Sr(N3)2 (space group Fddd), wavelength: 589 by HSE06 with independent particles, at long wavelengths => static refractive index (HSE06, independent-particle approximation) 1.84, Δn(ω→0) (IPA on HSE06 bands) 0.582